a Ge dangling bond (backed by three O) near the interface of nitrided GeO2 on Ge(001), 5.1 Å into the amorphous GeO2 from interface 1, total charge 0, reaction: Ge• + HF → Ge-F + H by HSE06 (remark: one path at one site in one model; the released atom ends up bonded, not free; an end point may not be fully relaxed; more than one step, with one saddle converged; not checked against measurements) → energy at the top of the minimum-energy path relative to the unreacted neutral dangling bond and isolated HF 1.53 eV